Simulation summary

- InN (P4_2/mnm, no. 136): LDA ΔH_f -0.15 eV atom⁻¹; vs lab value: InN (P63mc): formation enthalpy = -4.2 kcal/mol (298 K)
- TaCo4Cu (F-43m, no. 216): v2-sregTM magnetic moment 0.61 μB/atom
- Y2SeSF2 (P2/m, no. 10), 1:1 superlattice: PET-MAD-S 1.6 (machine-learned potential) mean atomic volume 20.3 Å³/atom
- Co2Ni2In2BiSb (Pm, no. 6), 1:1 superlattice: r²SCAN mean atomic volume 17.4 Å³/atom
- LaSc3P4 (Cmmm, no. 65): r²SCAN mean atomic volume 21.1 Å³/atom
- MoWAl10 (P312, no. 149), 1:1 superlattice: rSCAN calculated bandgap 0.00 eV
- RuWCo2 (P2/m, no. 10), 4:4 superlattice: PET-OMat-S (machine-learned potential) ΔH_f 0.06 eV atom⁻¹
- Ca3MgC (Pm-3m, no. 221): PET-MAD-S 1.6 (machine-learned potential) Voigt–Reuss–Hill shear modulus 20.93 GPa, isotropic Young's modulus in the Voigt–Reuss–Hill (VRH) scheme 51.65 GPa, elastic stiffness coefficient c11 67.18 GPa, elastic stiffness coefficient c12 14.92 GPa, elastic stiffness coefficient c44 18.03 GPa, ω_max(Γ) of the simulation cell 320.4 cm-1
- Cd2TeSSe4 (C2/m, no. 12), 1:1 superlattice: r²SCAN average nearest-neighbor distance around Te (CN = 4) 2.803 Å, average nearest-neighbor distance around S (CN = 4) 2.572 Å
- Nd2InAl (P4/mmm, no. 123): PBEsol mean atomic volume 26.0 Å³/atom
- HfTiTe3 (P2_1/m, no. 11): TASK mean density of states in a window of roughly ±0.4 eV centred on E_F 0.554 states/eV per atom
- 4H-SnS2 (P63mc): MVS (remark: doubtful) directionally averaged hole effective mass (harmonic mean) 1.476 mₑ
- AgAuZnGeTe4 (P2, no. 3), 2:2 superlattice: r²SCAN average nearest-neighbor distance around Ag (CN = 4) 2.769 Å, average nearest-neighbor distance around Au (CN = 4) 2.734 Å
- ZrNbC (P-3m1, no. 164), 4:4 superlattice: r²SCAN mean atomic volume 15.6 Å³/atom
- LaCoCuSi2 (P4/nmm, no. 129): r²SCAN mean density of states in a window of roughly ±0.4 eV centred on E_F 0.610 states/eV per atom
- Pd2Pt2NiCu3 (P4mm, no. 99), 1:1 superlattice: r²SCAN magnetic moment 0.23 μB/atom